First-principles data

compound, functional, remark, activation energy relative to the separately adsorbed reactants [eV]
reaction SiN(CH3)2* + H* → HN(CH3)2* + Si* on Si/Ti-terminated Ti5Si3(0001), optB88-vdW//rev-vdW-DF2, "the same calculation in rev-vdW-DF2 missed its lab check; the program warned about an electronic state; the saddle is only one stage's, and another may be higher; a much lower path may exist; DFT didn't follow the whole path", 2.41